[r2SCAN] fcc Cu Σ27 (1 -4 1)/(-11 -4 5) asymmetric grain boundary (θ = 35.4°) with interstitial O, site ranked 65 of 91 by stability with a machine-learned interatomic potential (1 = most stable), 1.23 solute atoms/nm²: d_min(O-Cu) = 1.93 Å, q_Bader(O solute) = -1.12 e, O solute Voronoi volume = 8.9 Å^3